Calculated properties

crystal; space group; case; method; remark; calculated band gap [eV]
IrAs₀.₇₅P₂.₂₅; Im3̄; random alloy; HSE06; -; 0.8
Ba0.25Sr1.75SiO4; Pnma; random alloy; HSE06; The cell didn't keep the structure that is given, since the atoms of one kind of site moved 0.35 Å together, so its values are those of a distorted form; 6.3
BaₓCa₁₋ₓMoO₄ (x = 0.25); I4₁/a; random alloy; HSE06; -; 5.0
In0.75Sc0.25TaO4; P2/c; random alloy; HSE06; -; 5.4
In0.754Al0.246P; F-43m; random alloy; HSE06; -; 2.0
TaWSeS₃; Pm; -; r2SCAN+rVV10; -; 0.0
ZnₓSn₁₋ₓSe (x = 0.857); F4̄3m; random alloy; HSE06; The cell didn't keep the structure that is given, since its atoms moved up to 1.5 Å from their sites, so its values are those of a distorted form; 1.4
La₃Nb₀.₅Sb₀.₅O₇; Cmcm; random alloy; HSE06; The cell didn't keep the structure that is given, since the atoms of one kind of site moved 0.12 Å together, so its values are those of a distorted form; 4.6